DFT results

Compound & Symmetry & System & Method & Remark & Result \\
\hline
KZn₄P₃ & R-3m & substitutional barium on the potassium site (Ba_K) & HSE06 & further charges may be stable & (+/0) charge transition level above the VBM 1.20 eV; (+/0) charge transition level below the CBM 0.00 eV \\
monoclinic HfO2 & P21/c & C on O's site next to interstitial H & PBE0 & C_O–H_i(+7) may not be converged; C_O–H_i(+5) may not be converged & (7+/5+) charge transition level above the VBM 1.73 eV \\
Sr₂MgTeO₆ & C2/m & substitutional fluorine on the oxygen site (F_O), site 8j at 0.02 0.26 0.28, in the growth that favours it most & r2SCAN with HSE06 band edges & further charges may be stable & ΔH_f (E_F = E_VBM + E_g/2) 0.68 eV \\
scheelite-type CaMoO4 & I41/a & Ca on Mo's site & HSE06 & - & (2−/4−) charge transition level above the VBM 3.20 eV; (2−/4−) charge transition level below the CBM 1.86 eV \\
SrIn2Se4 & Fddd & (010) surface, ending in half a plane of Sr over Se, In2Se2, Se and Sr, from the bulk band edges & HSE06 & - & ionization energy 4.92 eV \\
BaO₂ & C2/c & substitutional sulfur on the oxygen site (S_O), in equilibrium with the phases into which the crystal would decompose & r2SCAN with HSE06 band edges & further charges may be stable & ΔH_f (E_F = E_VBM + E_g/2) 7.38 eV \\
BaMo₆S₈ & R-3 & (01-12) face, terminated by a half layer of S over Mo & r2SCAN & - & surface energy γ 0.53 J m⁻² \\
Sc₃Ru₃Ge₂B & P-62m & (10-10) face, terminated by Sc over Ge & r2SCAN & - & tensile surface stress τ averaged over in-plane directions 3.3 N/m \\
GaP & - & silicon–nitrogen complex (Si_Ga–N_P) & HSE06 & - & binding energy for Fermi level at the valence band maximum (energy cost of separating the pair) -0.07 eV; binding energy for Fermi level in the middle of the gap (energy cost of separating the pair) -0.07 eV; binding energy for Fermi level at the conduction band minimum (energy cost of separating the pair) 0.80 eV; binding energy for neutral pair from neutral constituents (energy cost of separating the pair) 0.40 eV \\
W₀.₇₆₇V₀.₂₃₃B & Cmcm & chemically disordered alloy & r2SCAN & - & enthalpy of formation -0.52 eV atom⁻¹ \\
ordered Mg₀.₄Zn₀.₆Se₀.₂S₀.₈ & I-4m2 & selenium-on-sulfur antisite defect (Se_S), site 4f at 0 0.5 0.05 & r2SCAN with HSE06 band edges & - & (+/0) charge transition level above the VBM 0.01 eV; (+/0) charge transition level below the CBM 3.52 eV \\
ScSeBr & Pmmn & - & r2SCAN+rVV10 & - & energy cost of exfoliation per unit area (ΔE_exf) 14.5 meV Å⁻²; exfoliation energy per atom 49 meV atom⁻¹; ionisation energy of the monolayer 6.41 eV; 1L electron affinity 4.52 eV \\